First-principles data

With PET-MAD corrected by r2SCAN, by classical dynamics, we obtain for tetragonal VLaO4 (temperature: 1200) a mean CLTE, 300 K to 1200 K (MD, DFT-corrected potential) of 5.6 ×10⁻⁶ K⁻¹.